{"compound": "Ca2Sn3O8", "space_group": "C2/m", "system": "p-type conduction", "method": "HSE06 with spin–orbit coupling", "remark": "The holes are so heavy that they may hop rather than move in bands, which the calculation assumes", "S at carrier concentration 1e+18 cm⁻³ and T = 600 K [uV/K]": 838, "S at carrier concentration 1e+19 cm⁻³ and T = 600 K [uV/K]": 640, "S at carrier concentration 1e+20 cm⁻³ and T = 600 K [uV/K]": 441, "S at carrier concentration 1e+21 cm⁻³ and T = 600 K [uV/K]": 242}
{"compound": "Na2PdC2", "space_group": "P-3m1", "system": "holes", "method": "HSE06 with spin–orbit coupling", "S at carrier concentration 1e+18 cm⁻³ and T = 600 K [uV/K]": 787, "S at carrier concentration 1e+19 cm⁻³ and T = 600 K [uV/K]": 589, "S at carrier concentration 1e+20 cm⁻³ and T = 600 K [uV/K]": 393, "S at carrier concentration 1e+21 cm⁻³ and T = 600 K [uV/K]": 214}
{"compound": "Cs2PdH4", "space_group": "P42/mnm", "system": "p-type conduction", "method": "HSE06 with spin–orbit coupling", "remark": "The holes are so heavy that they may hop rather than move in bands, which the calculation assumes", "S at carrier concentration 1e+18 cm⁻³ and T = 600 K [uV/K]": 858, "S at carrier concentration 1e+19 cm⁻³ and T = 600 K [uV/K]": 660, "S at carrier concentration 1e+20 cm⁻³ and T = 600 K [uV/K]": 461, "S at carrier concentration 1e+21 cm⁻³ and T = 600 K [uV/K]": 262}
{"compound": "NiO2", "space_group": "R-3m", "system": "holes", "method": "HSE06 with spin–orbit coupling", "S at carrier concentration 1e+18 cm⁻³ and T = 600 K [uV/K]": 805, "S at carrier concentration 1e+19 cm⁻³ and T = 600 K [uV/K]": 607, "S at carrier concentration 1e+20 cm⁻³ and T = 600 K [uV/K]": 408, "S at carrier concentration 1e+21 cm⁻³ and T = 600 K [uV/K]": 211}
{"compound": "Sr2Sn3O8", "space_group": "C2/m", "system": "holes", "method": "HSE06 with spin–orbit coupling", "S at carrier concentration 1e+18 cm⁻³ and T = 600 K [uV/K]": 798, "S at carrier concentration 1e+19 cm⁻³ and T = 600 K [uV/K]": 600, "S at carrier concentration 1e+20 cm⁻³ and T = 600 K [uV/K]": 402, "S at carrier concentration 1e+21 cm⁻³ and T = 600 K [uV/K]": 206}
{"compound": "AlPSe4", "space_group": "P-42c", "system": "n-type carriers", "method": "r2SCAN with spin–orbit coupling", "S at carrier concentration 1e+21 cm⁻³ and T = 600 K [uV/K]": -46}
{"compound": "SrInF5", "space_group": "C2/c", "system": "holes", "method": "HSE06 with spin–orbit coupling", "S at carrier concentration 1e+18 cm⁻³ and T = 600 K [uV/K]": 780, "S at carrier concentration 1e+19 cm⁻³ and T = 600 K [uV/K]": 582, "S at carrier concentration 1e+20 cm⁻³ and T = 600 K [uV/K]": 384, "S at carrier concentration 1e+21 cm⁻³ and T = 600 K [uV/K]": 186}
{"compound": "magnesium sulfide (MgS)", "space_group": "P63mc", "system": "p-type conduction", "method": "r2SCAN with spin–orbit coupling", "S at carrier concentration 1e+18 cm⁻³ and T = 600 K [uV/K]": 775, "S at carrier concentration 1e+19 cm⁻³ and T = 600 K [uV/K]": 577, "S at carrier concentration 1e+20 cm⁻³ and T = 600 K [uV/K]": 382, "S at carrier concentration 1e+21 cm⁻³ and T = 600 K [uV/K]": 204}
{"compound": "TiMo2Se4S2", "space_group": "P3m1", "system": "p-type conduction", "method": "r2SCAN with spin–orbit coupling", "remark": "The undoped crystal's own electrons and holes change the coefficient by 10 μV/K or more up to 10²⁰ per cm³ at 300 K, up to 10²⁰ at 600 K and up to 10²¹ at 900 K, and the second set's often at heavier doping and lower temperature too. Those values, of which some even have their sign reversed, hang on the overlap, and on giving electrons and holes the same relaxation time. r2SCAN can close a real gap. HSE06 gives these bands a gap of 0.05 eV", "S at carrier concentration 1e+18 cm⁻³ and T = 600 K [uV/K]": 3}
{"compound": "Ge3Si2O(PO4)6", "space_group": "P-31c", "system": "holes", "method": "HSE06", "remark": "The holes are so heavy that they may hop rather than move in bands, which the calculation assumes", "S at carrier concentration 1e+21 cm⁻³ and T = 600 K [uV/K]": 205}
{"compound": "YNb3S6", "space_group": "P63/mcm", "system": "n-type carriers", "method": "HSE06 with spin–orbit coupling", "S at carrier concentration 1e+21 cm⁻³ and T = 600 K [uV/K]": -65}
{"compound": "CaRhIn4", "space_group": "Pmma", "system": "p-type conduction", "method": "r2SCAN with spin–orbit coupling", "remark": "The undoped crystal's own electrons and holes change the coefficient by 10 μV/K or more up to 10²⁰ per cm³ at 300 K, up to 10²¹ at 600 K and up to 10²¹ at 900 K, and the second set's often at heavier doping and lower temperature too. Those values hang on the overlap, and on giving electrons and holes the same relaxation time. HSE06 gives these bands no gap", "S at carrier concentration 1e+18 cm⁻³ and T = 600 K [uV/K]": 3, "S at carrier concentration 1e+19 cm⁻³ and T = 600 K [uV/K]": 3, "S at carrier concentration 1e+20 cm⁻³ and T = 600 K [uV/K]": 3, "S at carrier concentration 1e+21 cm⁻³ and T = 600 K [uV/K]": 2}
{"compound": "TiCoBi", "space_group": "F-43m", "system": "p-type conduction", "method": "HSE06 with spin–orbit coupling", "S at carrier concentration 1e+18 cm⁻³ and T = 600 K [uV/K]": 692, "S at carrier concentration 1e+19 cm⁻³ and T = 600 K [uV/K]": 494, "S at carrier concentration 1e+20 cm⁻³ and T = 600 K [uV/K]": 300, "S at carrier concentration 1e+21 cm⁻³ and T = 600 K [uV/K]": 134}
{"compound": "10H-SiC", "space_group": "P3m1", "system": "holes", "method": "HSE06 with spin–orbit coupling", "S at carrier concentration 1e+18 cm⁻³ and T = 600 K [uV/K]": 688, "S at carrier concentration 1e+19 cm⁻³ and T = 600 K [uV/K]": 490, "S at carrier concentration 1e+20 cm⁻³ and T = 600 K [uV/K]": 294, "S at carrier concentration 1e+21 cm⁻³ and T = 600 K [uV/K]": 118}
{"compound": "BaAgBiSe3", "space_group": "P21/m", "system": "p-type conduction", "method": "HSE06 with spin–orbit coupling", "S at carrier concentration 1e+21 cm⁻³ and T = 600 K [uV/K]": 65}
{"compound": "trigonal GST", "system": "n-type carriers", "method": "r2SCAN with spin–orbit coupling", "remark": "The undoped crystal's own electrons and holes change the coefficient by 10 μV/K or more up to 10¹⁸ per cm³ at 300 K, up to 10¹⁹ at 600 K and up to 10²⁰ at 900 K, and the second set's often at heavier doping and lower temperature too. Those values, of which some even have their sign reversed, hang on the gap, and on giving electrons and holes the same relaxation time. r2SCAN usually makes a gap too narrow. HSE06 gives these bands a gap of 0.25 eV", "S at carrier concentration 1e+18 cm⁻³ and T = 600 K [uV/K]": 62, "S at carrier concentration 1e+19 cm⁻³ and T = 600 K [uV/K]": -124, "S at carrier concentration 1e+20 cm⁻³ and T = 600 K [uV/K]": -164, "S at carrier concentration 1e+21 cm⁻³ and T = 600 K [uV/K]": -106}
{"compound": "Mg4CdS5", "space_group": "P3m1", "system": "electrons", "method": "r2SCAN with spin–orbit coupling", "S at carrier concentration 1e+18 cm⁻³ and T = 600 K [uV/K]": -417, "S at carrier concentration 1e+19 cm⁻³ and T = 600 K [uV/K]": -219, "S at carrier concentration 1e+20 cm⁻³ and T = 600 K [uV/K]": -50}
{"compound": "LaYCu2O4", "space_group": "P-3m1", "system": "p-type conduction", "method": "HSE06 with spin–orbit coupling", "S at carrier concentration 1e+18 cm⁻³ and T = 600 K [uV/K]": 824, "S at carrier concentration 1e+19 cm⁻³ and T = 600 K [uV/K]": 626, "S at carrier concentration 1e+20 cm⁻³ and T = 600 K [uV/K]": 428, "S at carrier concentration 1e+21 cm⁻³ and T = 600 K [uV/K]": 229}
{"compound": "ordered HgSe0.8S0.2", "space_group": "R3m", "system": "p-type conduction", "method": "r2SCAN with spin–orbit coupling", "remark": "The undoped crystal's own electrons and holes change the coefficient by 10 μV/K or more up to 10¹⁹ per cm³ at 300 K, up to 10²⁰ at 600 K and up to 10²⁰ at 900 K, and the second set's often at heavier doping and lower temperature too. Those values, of which some even have their sign reversed, hang on the overlap, and on giving electrons and holes the same relaxation time. r2SCAN can close a real gap", "S at carrier concentration 1e+19 cm⁻³ and T = 600 K [uV/K]": -29}